Computed values

- rhombohedral AlGaO<sub>3</sub> (#148): PBE energy of formation -2.41 eV per atom
- trigonal SnReS2Te2 (P3m1, no. 156): PBEsol (remark: doubtful: it includes the strain energy of another functional's geometry) energy of formation -0.07 eV per atom
- orthorhombic PtSi<sub>2</sub>Ti (#51): PET-OMat-S (machine-learned potential) (remark: doubtful: it relaxed to a cell whose proportions differ from the given one's by over 8%) energy of formation -0.57 eV per atom
- rhombohedral Pb<sub>3</sub>Se<sub>4</sub>Zn (#166): PBE energy of formation -0.49 eV per atom
- orthorhombic BaO<sub>6</sub>PbRu<sub>2</sub> (#44): SCAN (remark: doubtful: it includes the strain energy of another functional's geometry) energy of formation -1.60 eV per atom
- TiMo3CN3 (P3m1): PET-OMAD-S (machine-learned potential) energy of formation -0.81 eV per atom
- orthorhombic ordered PtGe<sub>0.5</sub>Si<sub>0.5</sub> (#31): TPSS (remark: doubtful: it includes the strain energy of another functional's geometry) energy of formation -0.55 eV per atom
- trigonal MoS<sub>2</sub>SnTe<sub>2</sub> (#156): PBEsol (remark: doubtful: it includes the strain energy of another functional's geometry) energy of formation -0.28 eV per atom
- Sc2GeSiO7 (Cm): PBE (remark: doubtful: it includes the strain energy of another functional's geometry) energy of formation -2.84 eV per atom
- orthorhombic CrMo<sub>2</sub>P<sub>4</sub>Ta (#25): LDA (remark: doubtful: it includes the strain energy of another functional's geometry) energy of formation -0.76 eV per atom
- LiZnC12 (P6/mmm): PBEsol energy of formation 0.06 eV per atom
- RuCoNi3Al5 (Amm2): PBE energy of formation -0.66 eV per atom
- NiCu3Al4 (P4/mmm): vdW-DF-C09 (remark: doubtful: it includes the strain energy of another functional's geometry) energy of formation -0.31 eV per atom
- W2CrMoO12 (Imm2): PBE (remark: doubtful: it includes the strain energy of another functional's geometry) energy of formation -1.88 eV per atom
- HfZrN2 (P4/mmm): MACE-MPA-0 (machine-learned potential) energy of formation -1.78 eV per atom
- hexagonal AgRu (#187): PET-OMat-S (machine-learned potential) energy of formation 0.57 eV per atom
- VSn3S8, sheet: PBEsol (remark: doubtful) energy of formation -0.45 eV per atom
- Y3TaO7 (Cmmm): MACE-MPA-0+D3(BJ) (machine-learned potential) energy of formation -3.59 eV per atom
- trigonal BiGa<sub>2</sub>InN<sub>2</sub> (#156): LDA energy of formation -0.16 eV per atom
- trigonal yttrium scandate (#156): LAK energy of formation -3.80 eV per atom
- orthorhombic ordered W<sub>0.25</sub>Mo<sub>0.75</sub>Te<sub>2</sub> (#25): PBE+rVV10L (remark: doubtful: it includes the strain energy of another functional's geometry) energy of formation -0.20 eV per atom
- monoclinic CoGeNiSi (#6): SevenNet-0 (machine-learned potential) energy of formation -0.41 eV per atom
- HgZnSe2 (P3m1), P3m1 order with 12% unlike pairs: PET-MAD-S 1.6 (machine-learned potential) energy of formation -0.53 eV per atom
- tetragonal AsCa<sub>2</sub>In<sub>2</sub>Sb (#99): r2SCAN (remark: doubtful: it includes the strain energy of another functional's geometry) energy of formation -0.65 eV per atom
- tetragonal ordered Sn<sub>0.5</sub>Ge<sub>0.5</sub>Se (#129): r2SCAN (remark: doubtful: it includes the strain energy of another functional's geometry) energy of formation -0.10 eV per atom
- MnP-type FeP (Pnma): rev-vdW-DF2 energy of formation -0.67 eV per atom [observed: formation enthalpy -29 kcal/mol (298 K)]
- monoclinic AgCl<sub>6</sub>Li<sub>5</sub> (#12): r2SCAN (remark: doubtful: it includes the strain energy of another functional's geometry) energy of formation -1.79 eV per atom
- tetragonal hafnium silicon telluride (#129): PET-OMAD-S (machine-learned potential) (remark: doubtful: it includes the strain energy of another functional's geometry) energy of formation -0.77 eV per atom
- orthorhombic AlGaN<sub>4</sub>Y<sub>2</sub> (#74), Imma order with 46% unlike pairs: LDA energy of formation -1.41 eV per atom
- orthorhombic ordered SnS<sub>0.8</sub>Se<sub>0.2</sub> (#71): LDA energy of formation -0.46 eV per atom
- tetragonal O<sub>6</sub>SeW (#103): PW91 (remark: doubtful: it includes the strain energy of another functional's geometry) energy of formation -0.82 eV per atom
- tetragonal Li<sub>2</sub>MgO<sub>7</sub>Sb<sub>2</sub> (#139): PBE energy of formation -1.66 eV per atom